DFT results

pyrochlore Eu2Pt2O7 was studied in r²SCAN, where its mean atoms-in-molecules (AIM) charge on Eu equals 2.10 e, its mean atoms-in-molecules (AIM) charge on Pt equals 1.64 e and its mean atoms-in-molecules (AIM) charge on O equals -1.07 e.

Within r2SCAN+rVV10, Ag2BrClF (space group C2/m) is found to have an EFG tensor eigenvalue V_zz for Br of -13.1 ×10²¹ V/m², a Br-site field-gradient asymmetry parameter of 0.26, a size of the Br NMR quadrupolar coupling C_Q of 97.4 MHz, a highest-frequency Br NQR line of 49.2 MHz, an EFG tensor eigenvalue V_zz for Cl of -15.3 ×10²¹ V/m² and a Cl-site field-gradient asymmetry parameter of 0.88.

tetragonal MgHfPt2Bi2 (space group I-42d, no. 122) was studied in r²SCAN (remark: metallic, and in good metals electrons carry most of the heat), where its B/G equals 2.55, its longitudinal elastic wave velocity (v_l) equals 3.65 km s⁻¹, its speed of sound (transverse waves) equals 1.85 km s⁻¹, its mean sound speed equals 2.08 km s⁻¹, its T_D equals 218 K and its minimum lattice thermal conductivity κ_min equals 0.51 W/(m K).

monoclinic Rb2CeNp2S6 (space group C2/m, no. 12) was studied in r2SCAN+rVV10, where its EFG tensor eigenvalue V_zz for Rb equals -4.98 ×10²¹ V/m², its Rb-site field-gradient asymmetry parameter equals 0.00, its size of the Rb NMR quadrupolar coupling C_Q equals 16.1 MHz and its highest-frequency Rb NQR line equals 8.04 MHz.

monoclinic CsCu2F7 (space group C2/c, no. 15) was studied in r²SCAN, where its mean atoms-in-molecules (AIM) charge on Cs equals 0.96 e, its mean atoms-in-molecules (AIM) charge on Cu equals 1.61 e and its mean atoms-in-molecules (AIM) charge on F equals -0.60 e.

Within r²SCAN, tetragonal TiRh2Pt (space group P4/mmm, no. 123) is found to have a CIE 1976 lightness of 84, a CIE a* of 3, a b* of -5 and a chroma C* of 6.

Within r²SCAN, ReBe22 (space group Fd-3m) is found to have a stiffness coefficient c11 of 346 GPa, a stiffness coefficient c12 of 37.9 GPa and a stiffness coefficient c44 of 170 GPa.

rhombohedral K3Tl4InI8 (space group R-3m, no. 166) was studied in r2SCAN+rVV10, where its formation enthalpy equals -1.04 eV/atom.

Within r²SCAN, SrCaZnAl (space group F-43m) is found to have an imaginary part of the dielectric constant due to interband transitions at 0.5 eV of 42, an imaginary part of the dielectric constant due to interband transitions at 0.75 eV of 19, an imaginary part of the dielectric constant due to interband transitions at 1 eV of 12, an imaginary part of the dielectric constant due to interband transitions at 1.25 eV of 12, an imaginary part of the dielectric constant due to interband transitions at 1.5 eV of 13 and an imaginary part of the dielectric constant due to interband transitions at 2 eV of 17.

Within r²SCAN, tetragonal Mn2Pd9Ga (space group P4/mmm, no. 123) is found to have a Mn 3d PDOS at E_F (states/eV/Mn atom) of 0.19, a Pd 4d PDOS at E_F (states/eV/Pd atom) of 0.83, a Ga 4s PDOS at E_F (states/eV/Ga atom) of 0.086 and a Ga 4p PDOS at E_F (states/eV/Ga atom) of 0.20.

Within r²SCAN, monoclinic La8Al2Si (space group C2/m, no. 12) is found to have a La 5d PDOS at E_F (states/eV/La atom) of 0.84, a La 4f PDOS at E_F (states/eV/La atom) of 0.098, an Al 3p PDOS at E_F (states/eV/Al atom) of 0.24 and a Si 3p PDOS at E_F (states/eV/Si atom) of 0.24.

triclinic Co3O2F4 (space group P-1, no. 2) was studied in r2SCAN+U, where its average volume of cobalt atoms by Bader partitioning equals 8.2 Å³, its average volume of oxygen atoms by Bader partitioning equals 12.5 Å³ and its average volume of fluorine atoms by Bader partitioning equals 12.0 Å³.